Calculated properties

According to r2SCAN-D4//ωB97X-D3(BJ), the gas-phase protolysis MoF5 + HCOOH → Mo(HCOO)F4 + HF (remark: the same calculation in ωB97M-V missed its lab check on transition metals' reaction enthalpies) has a H(products) − H(reactants) at 298 K of -23.2 kJ mol⁻¹.
According to r2SCAN-D4//ωB97X-D3(BJ), the gas-phase oxidative addition MoHCp(CO)2 + H2O → MoH2Cp(OH)(CO)2 (remark: the same calculation in ωB97M-V missed its lab check on transition metals' reaction enthalpies) has a H(products) − H(reactants) at 298 K of -46.7 kJ mol⁻¹.
At the r2SCAN-D4//ωB97X-D3(BJ) level, the reaction of Hf(CH<sub>3</sub>O)<sub>2</sub>(NH<sub>2</sub>)<sub>2</sub> with NH<sub>3</sub> to form Hf(CH<sub>3</sub>O)(NH<sub>2</sub>)<sub>3</sub> and CH<sub>3</sub>OH in the gas phase (remark: the same calculation in ωB97M-V missed its lab check on transition metals' reaction enthalpies) shows a H(products) − H(reactants) at 298 K of 75.5 kJ mol⁻¹.
At the r2SCAN-D4//ωB97X-D3(BJ) level, gas-phase ligand exchange between SiH<sub>2</sub>I<sub>2</sub> and SiCl<sub>4</sub> to form SiHClI<sub>2</sub> and SiHCl<sub>3</sub> (remark: not checked against measurements) shows a H(products) − H(reactants) at 298 K of -0.6 kJ mol⁻¹.
At the PBE0-D3(BJ)//ωB97X-D3(BJ) level, the gas-phase oxygen atom transfer (OAT) reaction of RhCl(PF3)2 with N2O forming RhOCl(PF3)2 and N2 (remark: the same calculation in ωB97M-V missed its lab check on transition metals' reaction enthalpies; a species has a lower, rearranged form) shows a H(products) − H(reactants) at 298 K of -36.0 kJ mol⁻¹.
According to PW6B95-D3(BJ)//ωB97X-D3(BJ), the gas-phase reaction Ni(dmap)2 + CH<sub>3</sub> → Ni(CH<sub>3</sub>N(CH<sub>3</sub>)CH<sub>2</sub>C(CH<sub>3</sub>)O)(dmap) + CH<sub>4</sub> (dmap: 1-dimethylamino-2-propoxide) (remark: the same calculation in ωB97M-V missed its lab check on transition metals' reaction enthalpies) has a H(products) − H(reactants) at 298 K of -110.5 kJ mol⁻¹.
At the CCSD(T)//ωB97X-D3(BJ) level, gas-phase ligand exchange between BH<sub>2</sub>CH<sub>3</sub> and SiH<sub>4</sub> to form BH<sub>3</sub> and SiH<sub>3</sub>CH<sub>3</sub> (remark: not checked against measurements) shows a H(products) − H(reactants) at 298 K of 13.0 kJ mol⁻¹.
At the ωB97M-V//ωB97X-D3(BJ) level, gas-phase ligand exchange between MoO<sub>2</sub>I<sub>2</sub> and BCl<sub>3</sub> to form MoO<sub>2</sub>ClI and BCl<sub>2</sub>I (remark: not checked against measurements) shows a H(products) − H(reactants) at 298 K of 28.4 kJ mol⁻¹, a reaction Gibbs energy Δ<sub>r</sub>G at 100 °C and 1 bar of 21.5 kJ mol⁻¹, a reaction Gibbs energy Δ<sub>r</sub>G at 200 °C and 1 bar of 19.5 kJ mol⁻¹, a reaction Gibbs energy Δ<sub>r</sub>G at 300 °C and 1 bar of 17.5 kJ mol⁻¹ and a reaction Gibbs energy Δ<sub>r</sub>G at 400 °C and 1 bar of 15.4 kJ mol⁻¹.
At the PW6B95-D3(BJ)//ωB97X-D3(BJ) level, SiH<sub>3</sub>N(CH<sub>3</sub>)<sub>2</sub> + CF<sub>3</sub> → SiH<sub>2</sub>N(CH<sub>3</sub>)<sub>2</sub> + CHF<sub>3</sub> (abstraction, gas phase) shows a H(products) − H(reactants) at 298 K of -71.4 kJ mol⁻¹.
At the ωB97M-V//ωB97X-D3(BJ) level, the gas-phase insertion NbH3Cp2 + SiCl2 → NbH2(SiHCl2)Cp2 (remark: this method missed its lab check on transition metals' reaction enthalpies) shows a H(products) − H(reactants) at 298 K of -217.4 kJ mol⁻¹, a reaction Gibbs energy Δ<sub>r</sub>G at 100 °C and 1 bar of -148.9 kJ mol⁻¹, a reaction Gibbs energy Δ<sub>r</sub>G at 200 °C and 1 bar of -130.1 kJ mol⁻¹, a reaction Gibbs energy Δ<sub>r</sub>G at 300 °C and 1 bar of -111.4 kJ mol⁻¹ and a reaction Gibbs energy Δ<sub>r</sub>G at 400 °C and 1 bar of -92.9 kJ mol⁻¹.
According to PBE0-D3(BJ)//ωB97X-D3(BJ), the gas-phase oxidative addition Cu(hfac) + SiH2Cl2 → CuH(SiHCl2)(hfac) (hfac: hexafluoroacetylacetonate) (remark: the same calculation in ωB97M-V missed its lab check on transition metals' reaction enthalpies; a species has a lower, rearranged form; a species is a high-lying triplet, not what would really form) has a H(products) − H(reactants) at 298 K of 175.4 kJ mol⁻¹.
At the ωB97M-V//ωB97X-D3(BJ) level, the gas-phase protolysis SiClI3 + HI → SiI4 + HCl shows a H(products) − H(reactants) at 298 K of 15.6 kJ mol⁻¹, a reaction Gibbs energy Δ<sub>r</sub>G at 100 °C and 1 bar of 22.1 kJ mol⁻¹, a reaction Gibbs energy Δ<sub>r</sub>G at 200 °C and 1 bar of 24.3 kJ mol⁻¹, a reaction Gibbs energy Δ<sub>r</sub>G at 300 °C and 1 bar of 26.6 kJ mol⁻¹ and a reaction Gibbs energy Δ<sub>r</sub>G at 400 °C and 1 bar of 29.0 kJ mol⁻¹.